First-principles data

r²SCAN gives VCuAu [P4/nmm] a mean Bader effective charge Q_B of V of 0.49 e, a mean Bader effective charge Q_B of Cu of 0.13 e and a mean Bader effective charge Q_B of Au of -0.62 e. r²SCAN gives Y3Rh4Ga2 [#12] a mean Bader effective charge Q_B of Y of 1.68 e, a mean Bader effective charge Q_B of Rh of -1.29 e and a mean Bader effective charge Q_B of Ga of 0.06 e. r²SCAN predicts that La2Au3InGe4 [#115] has an abs. cross section per particle volume (small sphere in water, 400–700 nm) of 14 μm²/μm³ and an abs. cross section per particle volume (small sphere in water, 700–1350 nm) of 5.1 μm²/μm³. r2SCAN+U gives NaLa2WO6 [#14] a magnetic moment per atom of 0.00 μB/atom. r²SCAN gives Na2HfGeSe4 [#10] a hole effective mass m_h* at 6° from [100] of 0.25 m_0, an effective mass of holes in the b direction of 1.1 m_0 and a m_h at 6° to the (001) plane normal of 4.7 m_0. r²SCAN predicts that Sc3Al [#221] has a heat of formation of -0.26 eV per atom. r²SCAN predicts that Ti3NbB4 [#38] has a mean Bader atomic volume of titanium of 9.6 Å^3, a mean Bader atomic volume of niobium of 14.1 Å^3 and a mean Bader atomic volume of boron of 10.9 Å^3. r²SCAN gives TiTa4Nb [#164] (remark: metallic, and in good metals electrons carry most of the heat) a Pugh's ductility index (B/G) of 3.60, a longitudinal sound velocity of 4.24 km/s, a shear wave velocity of 1.91 km/s, an average elastic wave velocity v_m of 2.15 km/s, a Debye temperature of 245 K and a minimal lattice thermal conductivity (k_min) of 0.65 W/mK. r²SCAN gives Y5ZrCu4 [#123] an Y 4d orbital occupancy per atom of 2.2, a DOS-weighted average of E − E_F over occupied Y 4d states of -1.79 eV, a Zr 4d orbital occupancy per atom of 3.0, a DOS-weighted average of E − E_F over occupied Zr 4d states of -0.87 eV, a Cu 3d orbital occupancy per atom of 9.7 and a DOS-weighted average of E − E_F over occupied Cu 3d states of -3.18 eV. r2SCAN+U predicts that Cu2InCrO4 [#164] has a mean Bader effective charge Q_B of Cu of 0.59 e, a mean Bader effective charge Q_B of In of 1.95 e, a mean Bader effective charge Q_B of Cr of 1.86 e and a mean Bader effective charge Q_B of O of -1.25 e. r²SCAN predicts that NbCrRuZn [#216] has a Cr–Zn nearest-neighbor distance of 2.67 angstrom, a Nb–Cr nearest-neighbor distance of 2.67 angstrom and a Nb–Ru nearest-neighbor distance of 2.67 angstrom. r2SCAN+rVV10 gives Bi2CdF12 [#2] a mean Bader atomic volume of bismuth of 11.7 Å^3, a mean Bader atomic volume of cadmium of 14.1 Å^3 and a mean Bader atomic volume of fluorine of 14.8 Å^3.